First-principles data

formula & space group & case & method & remark & result \\
\hline
Ga3Al3PAs5 & Pm & neutral Ga vacancy (next to 3 As and 1 P), 24-atom cell, from the pure elements & GGA-PBEsol & doubtful & formation enthalpy 3.50 eV \\
SrZnSi & P63/mmc & (11-20) surface, 8.5 Å film & GGA-PBEsol & - & E_vac − E_CBM 3.16 eV \\
(100)-oriented Mn2Pd6Ag surface & #12 & 4.1 Å slab & GGA-PBEsol & not the ground state & E_vac − E_F 4.52 eV \\
Co4LiZnGe2 & #123 & - & PBEsol+DMFT & - & max. long-lived d moment (PM state) 0.146 Bohr magnetons; instantaneous d-shell moment (maximum over sites) 1.355 Bohr magnetons; effective mass enhancement 1.466 \\
TiMoGe & #62 & - & GGA-PBEsol & - & DOS within ~0.4 eV of E_F 0.548 states/eV per atom \\
Cs2BiF6 & P-3m1 & (10-10) surface, 22.4 Å film & HSE & - & calculated energy band gap 0.00 eV \\
Ba3Mn2CoO9 & R3m & - & r²SCAN & - & DOS within ~0.4 eV of E_F 0.220 states/eV per atom; spin polarisation near the Fermi level -91.50 %; largest single-site spin moment (m_max) 2.553 Bohr magnetons \\
(11-20)-oriented SrHfP2 surface & #160 & 9.6 Å slab & r²SCAN & - & average distance from each atom to its closest neighbor 2.657 Å; slab thickness d between the centres of the outermost atoms 8.456 Å; minimum distance between any two atoms 2.467 Å \\
Au8Ga2Sb & #2 & neutral Ga-on-Au antisite defect (8-fold site), supercell of 33 atoms & HSE & - & DOS within ~0.4 eV of E_F 0.246 states/eV per atom \\
K2NH5 & Cm & - & HLE17 & doubtful & harmonic mean of the directional hole effective masses 4.870 m_e \\
InGa4P4Sb & #8 & - & GGA-PBEsol & - & volume 22.6 Å³/atom \\
AlB3PSb3 & #6 & - & HSEsol & - & calculated energy band gap 0.00 eV \\